| Formula | Space group | Functional | ρ [g/cm3] | Energy above the convex hull of competing phases [meV per atom] | Energy of cohesion [eV atom⁻¹] | Total DOS at the Fermi energy [per eV per atom] |
|---|---|---|---|---|---|---|
| TlPd2Hf2 | P4/mbm | DFT-r2SCAN | 13.42 | 17 | 5.13 | 0.43 |